Computed values

We ran DFT-r2SCAN on interstitial O near the interface of amorphous Al2O3 on bixbyite In2O3(001) (1.9 Å into the amorphous Al2O3 from interface 2, bonded to 2 Al + 1 In at charge +2, bonded to 4 Al at charge -2) (remark: one site in one model; one charge is only metastable; the glass itself may hold the carrier; the defect moves or rebonds away from this site; its depth differs with its charge; the same calculation in HSE06 missed its lab check) and found that its thermodynamic charge transition level ε(+1/0) above the valence-band maximum of bixbyite In2O3 is 0.34 eV and its thermodynamic charge transition level ε(-1/-2) above the valence-band maximum of bixbyite In2O3 is 1.73 eV.